Computed values

At the r2SCAN+rVV10 level, a Ga_Mn center (7-fold site) in orthorhombic MnSe (Pmm2, orthorhombic) (1-in-12 replacement) (remark: doubtful: it includes the strain energy of another functional's geometry) shows a substitution energy of 1.70 eV.
At the PET-OMAD-S (machine-learned potential) level, an Ag_Hg center in orthorhombic Cd₃HgTe₄ (Amm2, orthorhombic) (1-in-4 replacement) shows a substitution energy of 0.47 eV.
At the GGA-PBEsol level, an Al_B center in tetragonal CuHg₂BSe₄ (I4̄, tetragonal) (1-in-5 replacement) shows a substitution energy of -1.81 eV.
At the r2SCAN+D3(BJ) level, an Au_Zn center (site 2 of 3) in tetragonal Ca₂Pt₃PdZn₄ (P4̄m2, tetragonal) (1-in-16 replacement) shows a substitution energy of 0.61 eV.
According to r2SCAN+rVV10, an As_S center in triclinic Pt₄SSe₆Te (P1, triclinic) (1-in-4 replacement) has a substitution energy of 0.38 eV.
At the SevenNet-l3i5 (machine-learned potential) level, a Ga_Si center (6-fold site) in trigonal Ti₂MoC₂Si (P3m1, trigonal) (1-in-8 replacement) shows a substitution energy of 0.07 eV.
At the GGA-PBEsol level, Se substituting for O (2-fold site) in IrCu2O5 (C2/c) (1 in 30) shows a substitution energy of 3.05 eV.
According to r2SCAN+D3(BJ), Br substituting for I (2-fold site) in PoI4 (P-1) (1 in 24) has a substitution energy of -0.24 eV.
At the r²SCAN level, N substituting for As (site 6 of 6) in In5GaAs6 (P3m1) (1 in 18) shows a substitution energy of 1.32 eV.
According to PET-OMAD-S (machine-learned potential), a P_V center in zircon-type ScVO₄ (I4₁/amd, tetragonal) (1-in-6 replacement) has a substitution energy of -0.03 eV.
According to GGA-PBEsol, S substituting for N (next to 3 Mo and 2 Zr) in ZrMoN2 (P-6m2) (1 in 16) has a substitution energy of 1.09 eV.
According to GGA-PBEsol, a Cd_Hg center in monoclinic Cu₂HgSnSTe₃ (Cm, monoclinic) (1-in-4 replacement) has a substitution energy of -0.50 eV.
According to SevenNet-l3i5 (machine-learned potential), a Si_Cr center in Cr₂AlC MAX phase (P6₃/mmc, hexagonal) (1-in-16 replacement) has a substitution energy of 1.37 eV.
According to r²SCAN, P substituting for O (site 1 of 3) in BiBO3 (P21/c) (1 in 24) has a substitution energy of 6.01 eV.
According to r2SCAN+SOC, a Sr_Ba center in tetragonal Ba₂Pd₄CuSn₃ (P4̄m2, tetragonal) (1-in-8 replacement) (remark: doubtful: it includes the strain energy of another functional's geometry) has a substitution energy of -0.07 eV.
At the r2SCAN+D3(BJ) level, a Pb_Ag center in monoclinic AgNCO (P2₁/m, monoclinic) (1-in-8 replacement) shows a substitution energy of 0.30 eV.
At the HSE level, a Fe_In center (next to 2 In and 10 Sr) in monoclinic Sr₇In₃O₂ (P2/m, monoclinic) (1-in-6 replacement) shows a substitution energy of 2.28 eV.
At the r²SCAN level, a N_C center (next to 5 Al) in rhombohedral Al₄Zr₂C₅ (R3̄m, rhombohedral) (1-in-15 replacement) shows a substitution energy of -3.35 eV.
At the r²SCAN level, a Nb_Ta center (next to 4 S and 2 Se) in orthorhombic Ta₃MoS₆Se₂ (Imm2, orthorhombic) (1-in-6 replacement) (remark: doubtful: it includes the strain energy of another functional's geometry) shows a substitution energy of -0.07 eV.
According to r²SCAN, a Pt_Ga center in rock salt GaTe (1-in-27 replacement) (remark: doubtful) has a substitution energy of -0.80 eV.
According to r²SCAN, a Pb_Si center in tetragonal YRuPdSi₂ (I4̄m2, tetragonal) (1-in-10 replacement) has a substitution energy of 2.53 eV.
According to r2SCAN+rVV10, a Na_Ta center in L12 TaCo₃ (1-in-8 replacement) has a substitution energy of 5.13 eV.
At the GGA-PBEsol level, Zr substituting for Hf (site 1 of 2) in Hf2CSe (R3m) (1 in 14) shows a substitution energy of -0.18 eV.
According to r2SCAN+SOC, an Al_Si center (next to 10 Mo) in triclinic WMo₉Ge₄Si₂ (P1, triclinic) (1-in-4 replacement) (remark: doubtful: it includes the strain energy of another functional's geometry) has a substitution energy of 0.34 eV.